Calculated properties

[r²SCAN+D3(BJ)] ZrRhCuIn (110) [F-43m], 4.5 Å film: density of states N(E) averaged over approximately EF ± 0.2 eV = 1.143 states/eV per atom
[SCAN+rVV10] LaCoAl6 [P4/mmm], Ge at the Al position (5-fold site), 1 in 24 (remark: doubtful: it includes the strain energy of another functional's geometry): substitution energy E_sub = -0.73 eV
[HSE06] MnFe2Ni2 (0001) [R-3m], 12.0 Å film: largest local magnetic moment (spin contribution) = 4.038 μ_B
[GFN1-xTB (tight binding)] 4H-NbSe2, N at the Se position (site 3 of 4), 1 in 24 (remark: doubtful: it relaxed to a cell whose proportions differ from the given one's by over 8%): density of states N(E) averaged over approximately EF ± 0.4 eV = 1.092 states/eV per atom
[HISS] SrO2 [Immm], (100) surface, 6.3 Å film: calculated smallest valence-to-conduction band gap at the same k-point = 3.791 eV
[r²SCAN+SOC] TaNbN2 [P3m1] (remark: doubtful: it includes the strain energy of another functional's geometry): E_form = -1.27 eV atom⁻¹
[r²SCAN+rVV10] Ba2CrNbO6 [Fm-3m], neutral Ba vacancy, 40-atom cell (remark: not the ground state): net spin magnetic moment per cell = 10 μ_B, largest local magnetic moment (spin contribution) = 2.228 μ_B
[PBEsol] Ba2CuGa3Ge4 [P-4m2], neutral H interstitial defect, 30-atom cell: density of states N(E) averaged over approximately EF ± 0.4 eV = 0.305 states/eV per atom
[HSE06] RhIr3 [Fmmm]: density of states N(E) averaged over approximately EF ± 0.4 eV = 0.762 states/eV per atom
[r2SCAN] La2ZnPtO6 (11-20) [R-3], 5.7 Å film: surface formation energy = 1.33 J m-2
[rev-vdW-DF2] Rh2InSn (100) [I4/mmm], 6.5 Å film: density of states N(E) averaged over approximately EF ± 0.2 eV = 0.707 states/eV per atom
[PBEsol] Tl2WCl4Br2 [C2/m]: lattice parameter a = 12.22 Å, unit cell dimension b = 6.870 Å, c = 6.883 Å, density = 6.201 g/cm³, avg. NN distance rNN = 2.606 Å, angle β between the conventional lattice vectors a and c = 124.0 degrees